According to DFT (PBEsol), WVC (Pna21) (remark: doubtful: it includes the strain energy of another functional's geometry) has a ΔE$_{f}$ of -0.36 eV per atom.
According to revTPSS, TaCo$_{6}$GeSi (P-6, No. 174) (spins ferromagnetic) (remark: doubtful: it includes the strain energy of another functional's geometry) has a ΔE$_{f}$ of -0.15 eV per atom.